First-principles data

Q: What does transition-state theory on r2SCAN+rVV10 give for one Ne atom in bond-switch-generated a-SiO2 of normal density (in the ring of 7 Si and 7 O forming one cell's limiting constriction, whose centre lies 2.23 Å from the nearest atom of the undistorted network, shortest contact 2.44 Å for Ne···O) (remark: this method missed its lab check on average over such films; the glass is a bond-switching model; uncertain by an order of magnitude or more; this model of silica is too open, and so too permeable)?
A: The cell-specific log10 permeability (mol/(m s Pa), dilute gas, T = 25 °C) is -18.6, the cell-specific log10 permeability (mol/(m s Pa), dilute gas, T = 200 °C) is -16.8, the cell-specific log10 permeability (mol/(m s Pa), dilute gas, T = 400 °C) is -15.9 and the cell-specific log10 permeability (mol/(m s Pa), dilute gas, T = 900 °C) is -14.9.

Q: What does transition-state theory on r2SCAN+rVV10 give for one H2O molecule in amorphous Si2N2O network (one amorphous cell, at the diffusion path's bottleneck, nearest atom 1.94 Å from its center in the gas-free matrix, minimum penetrant–matrix distance H–O 1.62 Å) (remark: not checked against measurements; a learned potential made the glass; for the intact gas, which may also react with the glass; the gas reacts beyond the saddle; uncertain by an order of magnitude or more; a real film may be far more permeable)?
A: The cell-specific log10 permeability (mol/(m s Pa), dilute gas, T = 200 °C) is -41.8, the cell-specific log10 permeability (mol/(m s Pa), dilute gas, T = 400 °C) is -34.3 and the cell-specific log10 permeability (mol/(m s Pa), dilute gas, T = 900 °C) is -26.6.

Task: estimate the transition-state theory on r2SCAN+rVV10 result for one H2O molecule in organosilicate glass (SiCOH) with CH3/Si = 1 (Si22C22O33H66 model) (one amorphous cell, at the diffusion path's bottleneck, nearest atom 1.71 Å from its center in the gas-free matrix, minimum penetrant–matrix distance H–O 1.87 Å) (remark: not checked against measurements; the glass is a bond-switching model; may hold only below about 10^4 Pa; a lower path may be missing; uncertain by an order of magnitude or more; a real film may be far more permeable).
Answer: cell-specific log10 permeability (mol/(m s Pa), dilute gas, T = 25 °C) -14.0

Q: What does transition-state theory on r2SCAN+rVV10 give for one H2O molecule in hydrogenated amorphous silicon carbide (SiC:H) with 42% H (modelled as Si40C44H60) (at one cell's bottleneck, centred 1.4 Å from the nearest atom of the undisturbed glass, closest contact H to H 1.45 Å) (remark: not checked against measurements; the glass is a bond-switching model; uncertain by an order of magnitude or more; a real film may be far more permeable)?
A: The cell-specific log10 permeability (mol/(m s Pa), dilute gas, T = 200 °C) is -20.0 and the cell-specific log10 permeability (mol/(m s Pa), dilute gas, T = 400 °C) is -18.5.